1. Ba₂MnP₂O₈ (C2/m, no. 12), (001)-plane biaxial strain: +1.6%: HISS largest spin moment on one atom 4.397 μB, energy relative to the unstrained cell 3.841 meV/atom, mean in-plane stress, positive in tension 2.278 GPa
2. CrPtF₆ (P-1, no. 2), ferromagnetic: HISS largest spin moment on one atom 2.504 μB
3. CsCrSe₂ (R-3m, no. 166): DFT-LDA largest spin moment on one atom 2.988 μB
4. CsCrAs₂S₇ (C2, no. 5), constrained to the CsCrP₂S₇ lattice: LDA+U largest spin moment on one atom 3.094 μB
5. Nb₂MnTe₄ (C2/m, no. 12), parallel spin alignment: HSE largest spin moment on one atom 4.263 μB
6. BaLaFe₄O₇ (I-4, no. 82): GGA-PBEsol largest spin moment on one atom 3.599 μB
7. Ag₂Cr₃NbS₈ (R-3m, no. 166), ++− spin pattern: HSE largest spin moment on one atom 2.974 μB, energy relative to the parallel start 36.45 meV per Cr atom
8. SrFe₂O₆ (P-31m, no. 162): rev-vdW-DF2 (remark: not the ground state) largest spin moment on one atom 2.221 μB